With r2SCAN+rVV10, we obtain for a free-standing wurtzite (P6_3mc) ZnO(10-10) slab with 6 cation layers (unpassivated slab, 2×1 in-plane supercell, 1 Be in place of Zn per 34 Å², dopants in the outermost cation plane) (remark: not checked against measurements; the k-mesh can miss a band edge) an ionisation energy at the face closer to the dopants of 5.80 eV, an ionization potential on the side away from the dopants of 5.92 eV, an E_vac − E_CBM at the surface near the dopants of 4.68 eV, a depth of the conduction band minimum below the vacuum level of the far face of 4.80 eV and a calculated Eg (counting any surface states) of 1.12 eV.
Calculations on a Tc dopant on a Zr site in baddeleyite (zirconia) (charge 0, spin 3/2, about C1 symmetry, nucleus: Zr with 7 O at 2.05 to 2.26 Å, 3.19 Å from the atom with the most spin) with DD-PBE0 on HSE06 geometries (remark: hardly checked against measurements for such a metal; the isotropic part lacks core polarization) yield an anisotropic component (A∥ − A_iso)/2 of the ⁹¹Zr hyperfine tensor of -0.61 MHz.
With CCSD(T)//ωB97X-D3(BJ), we obtain for the gas-phase ion-pair formation e⁻ + Te(NH2)(NHtBu) → Te(NH2)⁻ + NHtBu⁺ (rearranged) + e⁻ (remark: not checked against measurements) a thermochemical threshold Eth(0 K) of 5.63 eV.
With DD-r2SCAN, we obtain for a Sn-vacancy complex (Sn(C)–V(C)) in diamond (carbon) (total magnetic moment 1 μB for q = +1 and 2 μB for q = 0) (remark: from an extrapolated curve; such barriers missed their lab check, and real ones can be far lower) a classical hole-capture energy barrier from the crossing of the configuration-coordinate curves, initial charge 0 of 2.47 eV.
With PBEsol on HSE06 geometries, we obtain for F on O's site next to Zn on Sn's site in rutile SnO2 (space group P42/mnm) (charge 0, spin 1/2, about Cs symmetry, nucleus: Sn with 6 O at 2.01 to 2.08 Å, 4.71 Å from the atom with the most spin) (remark: the isotropic part lacks core polarization) a ¹¹⁹Sn isotropic hyperfine parameter of 29.4 MHz and an axial component b of the tin-119 hyperfine tensor (A∥ = A_iso + 2b) of 0.37 MHz.
Calculations on Al on Hf's site next to Si on Hf's site in monoclinic HfO2 (space group P21/c) (charge 0, spin 1/2, about C1 symmetry, nucleus: O with 1 O at 2.13 Å and 3 Hf at 2.14 to 2.20 Å, with the most spin) with DFT-HSE06 (remark: a lower, rearranged state exists) yield a p-orbital spin population in the atom's PAW sphere of 0.496 electrons.
With r2SCAN+rVV10, we obtain for a C atom (bonded to 3 H and N; C-N 1.46 Å; one of 4 alike) of intact adsorbed Sn(NMe2)4 on uncovered (110) face of tungsten (surface concentration Γ = 0.88 nm⁻²) (remark: at best metastable, as a reacted form is lower) a d(C–H) of 1.10 Å and a height along the surface normal, measured from the adsorbate-free slab's topmost heavy atom of 2.9 Å.
With DFT-r2SCAN, we obtain for an In atom (bonded to 6 O; 3.86 Å from the defect) at interstitial H (charge -1; as H on metal; nearest metals In at 1.8 Å, In at 2.0 Å, Ga at 2.9 Å, In at 3.1 Å and In at 3.3 Å) in amorphous In-Ga-O with In:Ga = 3:1 (remark: not checked against measurements; a learned potential made the glass; usually not the lowest form at this charge; without the cell's charged background, about 0.2 eV higher per unit of positive charge; with the core hole its sign may differ) an initial-state In 1s core-level binding energy shift relative to the In average in the defect-free film of -0.26 eV and a change in the atom's initial-state In 1s binding energy on introducing the defect of 0.03 eV.